| Formula | Theory | Remark | Result |
|---|---|---|---|
| decomposition CHCHCC* → CCHCC* + H* over Si-terminated PtSi(011), indexed with b < a < c | rev-vdW-DF2 | this method missed its lab check | Ea from the adsorbed reactant 1.80 eV |
| surface reaction Ti(NH)I4_ads → Ti(NH)I3_ads + I_ads on TiN(100), N/Ti termination | rev-vdW-DF2 | this method missed its lab check; the barrier may be too low, as DFT didn't follow the whole path | Ea from the adsorbed reactant 0.24 eV |
| breakdown of CH2CH already adsorbed on molybdenum (111) into CH2* and CH* | optB88-vdW//rev-vdW-DF2 | the same calculation in rev-vdW-DF2 missed its lab check | Ea from the adsorbed reactant 0.74 eV |
| reaction H2* → 2 H* on Si-terminated TiSi(210) (axes b < c < a) | optB88-vdW//rev-vdW-DF2 | the same calculation in rev-vdW-DF2 missed its lab check | Ea from the adsorbed reactant 0.67 eV; saddle-point energy with respect to the gaseous reactant 0.31 eV |